Simulation summary

| crystal | symmetry | functional | reflectance at 589 nm [%] | refractive index at 589 nm | extinction coefficient at 589 nm | refractive index at 193 nm | extinction coefficient at 193 nm |
|---|---|---|---|---|---|---|---|
| trigonal YMn2O6 | P-31m | TASK | 17.07 | 2.400 | 0.126 | 1.697 | 1.008 |